Computed values

Within r2SCAN+rVV10, MnPt(101) [P4/mmm] on a Re(0001) [P6_3/mmc] substrate is found to have a work of separation of 4.66 J/m², a shortest distance across of 2.79 Å and a contact potential of -0.08 eV.
Within r2SCAN+rVV10, CoAl(100) [Pm-3m] on a LiCoO2(10-14) [R-3m] substrate (remark: this method failed a lab check: work of separation) is found to have a work of separation of 4.16 J/m².
Within r2SCAN+rVV10, MoP(10-10) [P-6m2] on a MgS(100) [Fm-3m] substrate (remark: this method failed a lab check: work of separation) is found to have a work of separation of 0.48 J/m².
YSi2(11-20) [P6/mmm] on a Pt(110) [Fm-3m] substrate was studied in r2SCAN+rVV10, where its work of separation equals 4.48 J/m², its shortest distance across equals 2.29 Å and its contact potential equals -1.62 eV.
Fe3Al2Si3(001) [P-1] on a KSmS2(0001) [R-3m] substrate was studied in r2SCAN+rVV10, where its work of separation equals 0.56 J/m², its shortest distance across equals 2.27 Å and its interface dipole equals 4.47 eV.
Within r2SCAN+rVV10, SrSn2As2(0001) [R-3m] on a GaP(110) [F-43m] substrate (remark: this method failed a lab check: work of separation) is found to have a work of separation of 0.53 J/m².
MgAu(100) [Pm-3m] on a MgMoO4(110) [C2/m] substrate was studied in r2SCAN+rVV10 (remark: this method failed a lab check: work of separation), where its work of separation equals 1.19 J/m².
CuScO2(11-20) [P6_3/mmc] on a BaHfN2(001) [P4/nmm] substrate was studied in r2SCAN+rVV10, where its work of separation equals 1.66 J/m², its shortest distance across equals 1.94 Å and its interface dipole equals 1.98 eV.
P63/mmc Co(10-10) on Fm-3m ErAs(100) was studied in r2SCAN+rVV10, where its work of separation equals 2.52 J/m², its shortest distance across equals 2.29 Å and its contact potential equals 0.72 eV.
AgAlSe2(101) [I-42d] on a BaTiO3(010) [Amm2] substrate was studied in r2SCAN+rVV10, where its work of separation equals 1.23 J/m², its shortest distance across equals 1.77 Å and its interface dipole equals 1.95 eV.
Within r2SCAN+rVV10, Ga(001) [Cmce] on a Cu2MgSiS4(110) [Pmn2_1] substrate (remark: this method failed a lab check: work of separation) is found to have a work of separation of 0.48 J/m².
a stack of two CuC3NH4I monolayers was studied in r2SCAN+rVV10, where its work of separation equals 0.223 J/m², its shear stiffness equals 15.3 GPa/nm and its gap between the layers' outermost nuclei equals 1.543 Å.